Simulation summary

[r²SCAN] LiIr2Sn in Fm-3m: theoretical bandgap = 0.00 eV
[mBJ] FeB2 (iron diboride) in Pnma, orthorhombic: theoretical minimum direct gap minus fundamental gap with the modified Becke–Johnson potential = 0.30 eV
[r²SCAN] CsFe2(PO4)2 in I-4, tetragonal: density of states at the Fermi level = 0.767 per eV per atom
[r²SCAN] UMn2B2 in I4/mmm, tetragonal: highest magnetic moment on any atom = 2.73 μB, saturation magnetisation μ_0M_s = 0.39 T, absolute spin polarisation at the Fermi level = 45 %, energy change from FM to the most stable non-FM ordering = -49 meV per magnetic atom
[GGA-PBE] VCr2Si6 in Immm, orthorhombic: total magnetic moment per atom = 0.00 Bohr magnetons per atom
[r2SCAN, quasi-harmonic to first order] scheelite calcium wolframate: average linear CTE at 300 K (r2SCAN) = 12.0 10⁻⁶/K, r²SCAN mean coefficient of linear thermal expansion (CLTE) between 300 and 1000 K = 13.3 10⁻⁶/K, average Grüneisen parameter at 300 K (r2SCAN) = 1.23 [lab value: linear thermal expansion coefficient 14.1 10⁻⁶/K (scheelite, polycrystal, 298 to 1123 K, dilatometry), Grüneisen parameter 1.13 (tetragonal, 295 K, Hill average of single-crystal elastic constants)]
[GGA-PBE] MnTa2O6 (manganese(II) tantalate) in C2/m, monoclinic: highest magnetic moment on any atom = 4.08 μB, saturation magnetisation μ_0M_s = 0.00 T, energy change from FM to the most stable non-FM ordering = -7 meV per magnetic atom
[HSE] BiInO3 (bismuth indate) in Pnma, orthorhombic: theoretical bandgap = 3.66 eV
[r²SCAN] BaXeF8 in P1, triclinic: mean atomic volume = 15.3 Å³ per atom
[r2SCAN+U+rVV10] MnNbI6 in P312, trigonal: mass density = 5.17 g/cc, energy above the convex hull of competing phases = 26 meV atom⁻¹
[r2SCAN+rVV10] MgMnCl4 in P2/m, monoclinic: mass density = 2.74 g/cc, energy above the convex hull of competing phases = 1 meV atom⁻¹, cohesive energy per atom = 3.70 eV per atom
[HSE] TmOI (thulium oxide iodide) in P4/nmm, tetragonal (remark: 4f levels left out): theoretical direct band gap = 4.61 eV
[r²SCAN] CeMoC2 in Pnma, orthorhombic: mass density = 7.99 g/cc, energy above the convex hull of competing phases = -6 meV atom⁻¹, cohesive energy per atom = 6.54 eV per atom, density of states at the Fermi level = 0.40 per eV per atom
[r2SCAN+U, with Eu²⁺ and U = 5 eV] Eu8Cl15F in P2_1/m, monoclinic: lowest-lying empty 4f level position calculated with r2SCAN + Hubbard U = 12.2 eV, position of the highest occupied 4f level (r2SCAN+U) = 1.7 eV
[r2SCAN+U+rVV10] Mn2V4O13 in C2/m, monoclinic: mass density = 3.83 g/cc, energy above the convex hull of competing phases = 44 meV atom⁻¹
[r²SCAN] YNi2B2 in I4/mmm, tetragonal: compression modulus = 128 GPa